crystal, symmetry, system, functional, remark, E_form [eV]
costibite cobalt antimony sulfide, Pmn21, "neutral antisite sulfur on the cobalt sublattice, 24-atom host supercell, chemical potentials taken from the elemental phases", r2SCAN, doubtful: it includes the strain energy of another functional's geometry, 3.1
orthorhombic Ni3PtSi4, Amm2, "neutral nickel vacancy (11-fold site), 32-atom host supercell, chemical potentials taken from the elemental phases", r2SCAN, doubtful: it includes the strain energy of another functional's geometry, 1.7
Heusler TiRu2Al, Fm-3m, "neutral Ru vacancy, 32-atom cell, from the pure elements", r2SCAN, -, 2.5
cubic SnPd2Li, Fm-3m, "neutral palladium vacancy, 32-atom host supercell, chemical potentials taken from the elemental phases", PET-MAD-S 1.6 (machine-learned potential), -, 1.0
trigonal AgYMg, P31m, "neutral antisite silver on the yttrium sublattice, 27-atom host supercell, chemical potentials taken from the elemental phases", r2SCAN, -, 1.4
monoclinic TiSiN2O, Cc, "neutral antisite silicon on the titanium sublattice, 40-atom host supercell, chemical potentials taken from the elemental phases", PBEsol, -, 0.5
tetragonal HfGe5N8, I-4, "neutral hydrogen interstitial, 28-atom host supercell, chemical potentials taken from the elemental phases", MACE-MPA-0 (machine-learned potential), -, -0.2
15R-SiC, R3m, "neutral Si vacancy (site 2 of 5), 70-atom cell, Si-rich", PBEsol+D3(BJ), doubtful: it includes the strain energy of another functional's geometry, 8.4
cubic Si7C, P-43m, "neutral antisite silicon on the carbon sublattice, supercell size: 32 atoms, chemical potential limit: Si-rich", LDA, doubtful: it includes the strain energy of another functional's geometry, -0.6
rhombohedral Sb2Te3, R-3m, "neutral Sb-on-Te antisite (6-fold site), under +2% of biaxial strain in the (0001) plane, 35-atom cell, Te-rich", PBE+D3, -, 1.0
InGa4AlN6, P3m1, "neutral N vacancy (site 2 of 6), 36-atom cell, from the pure elements", SevenNet-0 (machine-learned potential), -, 4.0
Ga3AlAs2Sb2, R3m, "neutral Sb vacancy (next to 4 Ga), 32-atom cell, from the pure elements", PW91, doubtful: it includes the strain energy of another functional's geometry, 2.4
trigonal VTaN2, P3, "neutral vanadium vacancy (site 3 of 3), 36-atom host supercell, chemical potentials taken from the elemental phases", r2SCAN, -, 4.0
orthorhombic scandium tantalate, Cmmm, "neutral oxygen vacancy (next to 1 Sc and 2 Ta), 24-atom host supercell, chemical potentials taken from the elemental phases", PBE, -, 6.3
γ-magnesium hydride, -, "neutral hydrogen vacancy, supercell size: 24 atoms, chemical potential limit: H-rich", MACE-MPA-0+D3(BJ) (machine-learned potential), -, 1.2
orthorhombic Ti3CN2, Immm, "neutral antisite nitrogen on the carbon sublattice, 30-atom host supercell, chemical potentials taken from the elemental phases", SevenNet-l3i5 (machine-learned potential), -, -1.7